Simulation summary

SCAN+rVV10 run on 1T-VS2, at 3 GPa finished: electronic density of states near the Fermi level (within about 0.2 eV) = 0.679 states/eV per atom, Fermi velocity averaged over the Fermi surface = 3.381 10⁵ m/s
PET-MAD-S 1.6 (machine-learned potential) run on Ba2HfZrSb4 (space group P2/m) finished: G_VRH = 30.43 GPa, Hill Young's modulus EH = 75.91 GPa, ν_VRH = 0.247, longitudinal wave velocity of the polycrystalline aggregate = 3.702 km/s, isotropic aggregate VS = 2.146 km/s, Debye temperature from elastic wave velocities = 222.4 K
DFT-PBEsol run on GaIn4AsBi4 (space group R3m) finished: average volume per atom = 34.8 Å3/atom
MACE-MPA-0 (machine-learned potential) run on RbSmO2 (space group R-3m), -0.75% uniaxial strain along [0001] finished: ΔE vs. the undeformed cell = 0.352 meV atom⁻¹, σ (uniaxial, tension positive) = -0.801 GPa
DFT-PBEsol run on FeZn6 (space group Fm-3m), spins ferromagnetic finished: electronic density of states near the Fermi level (within about 0.4 eV) = 0.346 states/eV per atom, largest local spin magnetic moment μ_spin = 1.196 μB
DFT-HSE06 run on C6H14N8NiO2 (space group P21/c), at 2 GPa finished: calculated electronic band gap = 2.87 eV
PET-OMat-S (machine-learned potential) run on PbGe7SeTe7 (space group Cm) (remark: without LO-TO splitting) finished: ω_max(Γ) = 180 cm⁻¹
RPA@r2SCAN run on Hg2SnS2Te (space group I4/mmm) finished: formation energy per atom = -0.11 eV per atom
HSE06+BSE run on SeO2 (space group Pmc21), +2% biaxial strain in the (010) plane finished: exciton binding energy (lowest direct state) = 1.137 eV, lowest optically allowed excitonic transition energy = 4.144 eV, threshold energy for strong absorption (10 per micrometer) = 3.990 eV, reflectivity at 589 nm = 12.93 %, refractive index at 589 nm = 2.123; vs experimental value: unstrained SeO2 (P42/mbc): refractive index = 1.76 (at 589 nm)
PET-OMat-S (machine-learned potential) run on Y2Ni2Ga3 (space group C2/m) finished: average volume per atom = 17.8 Å3/atom
MACE-MPA-0 (machine-learned potential) run on WPd2Cu (space group Fmmm) finished: G_VRH = 86.59 GPa, Hill Young's modulus EH = 228.3 GPa, elastic stiffness c11 = 267.9 GPa, elastic stiffness c12 = 190.5 GPa, elastic stiffness c13 = 162.0 GPa, elastic stiffness c33 = 324.2 GPa
DFT-PBEsol run on Mg2SSe (space group I-42d) finished: average volume per atom = 24.3 Å3/atom